| Crystal | Space group | Method | Energy separation to the next valence band of the same spin [eV] |
|---|---|---|---|
| ScUF6 | Fm-3m | r2SCAN+U | 0.00 |
| CdMnS2 | P3m1 | r²SCAN | 0.01 |
| Bi3CrSe6 | P2_1/m | r2SCAN+rVV10 | 0.23 |
| Gd2O2Se | P-3m1 | r²SCAN | 0.00 |